Computed values

PtSSi (space group Pca2_1), under 5 GPa
functional: PBEsol
lowest zone-centre optic mode frequency (negative when imaginary): 120.2 1/cm
mean clamped-ion dielectric constant: 14.71
n_∞ (orientational average): 3.836

Ca3O4Pt (space group I4/mmm)
functional: PBEsol
elastic constant C33: 170.7 GPa
elastic constant C44: 0.80 GPa
Voigt-Reuss-Hill Poisson ratio ν_VRH: 0.362